First-principles data

* bare Mo(110), band of the C-H stretch of CH bonded to two C and N (2 modes per cell) at the reacting site after the step SiH3(NiPr2) → SiH3* + NiPr2*, 1.1 nm² cell: r2SCAN+rVV10 (remark: the product may have lower forms) average interatomic distance in the bonds that stretch 1.123 angstrom, bond-parallel Cartesian force constant k$_∥$ between the two bonded atoms 20.4 eV/Å²
* SiO$_2$ (amorphous, surface OH: 4.1 nm⁻²), band of the symmetric C-H stretch of CH3 bonded to O (one mode per cell) at the reacting site after the step O-H* + SiMe3(OMe) → O-SiMe2(OMe)* + CH4, in-plane cell area of 1.5 nm²: rev-vdW-DF2 (remark: one small patch, and a learned potential made the glass; the product may have lower forms) average interatomic distance in the bonds that stretch 1.101 angstrom
* hydroxylated α-Al$_2$O$_3$(0001) surface with 15.3 bridging OH groups per nm², band of the Mo-O stretch of OH bonded to Mo (one mode per cell) at the reacting site after the step O-MoCl4* + H2O → O-MoCl3(OH)* + HCl (earlier: MoCl5 binds at O-H and loses Cl as HCl), in-plane cell area of 1.4 nm²: rev-vdW-DF2 (remark: the product may have lower forms) average interatomic distance in the bonds that stretch 1.935 angstrom
* bare rutile SnO$_2$(110), band of the antisymmetric Sn-O stretch of O bonded to Mo and three Sn (mixed with the Sn-O stretch of O bonded to Mo and Sn; the lower in wavenumber of 2 such; one mode per cell) at the reacting site after the step MoO2Cl2 → MoO2Cl* + Cl*, in-plane cell area of 1.3 nm²: r2SCAN+rVV10 (remark: the product may have lower forms) average interatomic distance in the bonds that stretch 2.107 angstrom, bond-parallel Cartesian force constant k$_∥$ between the two bonded atoms 5.8 eV/Å², contribution of the assigned motion to the band 73 %
* NH$_2$/H-terminated GaN(10$\bar{1}$0) (one NH$_2$ on each surface Ga, one H on each surface N), band of the Ga-N stretch of NH2 bonded to Ga (2 modes per cell) at the reacting site before the step N-H* + SiMe3(NMe2) → N-SiMe3* + HNMe2, in-plane cell area of 1.0 nm²: r2SCAN+rVV10 average interatomic distance in the bonds that stretch 1.892 angstrom, bond-parallel Cartesian force constant k$_∥$ between the two bonded atoms 13.5 eV/Å²
* clean Rh(111) surface, band of the antisymmetric Mo-O stretch of O bonded to Mo and Rh (one mode per cell) at the reacting site after the step MoO2Cl2 → MoO2Cl* + Cl*, in-plane cell area of 1.0 nm²: r2SCAN+rVV10 (remark: the product may have lower forms) average interatomic distance in the bonds that stretch 1.761 angstrom, bond-parallel Cartesian force constant k$_∥$ between the two bonded atoms 31.4 eV/Å²
* clean Ag(111) surface, band of the symmetric C-H stretch of CH3 bonded to N (2 modes per cell) at the reacting site after the step SiMe3(NMe2) → SiMe3* + NMe2*, in-plane cell area of 1.2 nm²: GGA-PBEsol (remark: the product may have lower forms) average interatomic distance in the bonds that stretch 1.112 angstrom
* InGaZnO$_4$ (amorphous, surface OH: 6.9 nm⁻²), band of the O-H stretch of weakly hydrogen-bonded OH bonded to In and Zn (one mode per cell) at the reacting site after the step O-H* + O-SiH2(NEt2)* → (O)2SiH2* + HNEt2 (earlier: SiH2(NEt2)2 binds at O-H and loses NEt2 as HNEt2), in-plane cell area of 1.2 nm²: r2SCAN+rVV10 (remark: one small patch, and a learned potential made the glass; the product may have lower forms) average interatomic distance in the bonds that stretch 0.967 angstrom, bond-parallel Cartesian force constant k$_∥$ between the two bonded atoms 47.9 eV/Å², H···O H-bond distance 2.27 angstrom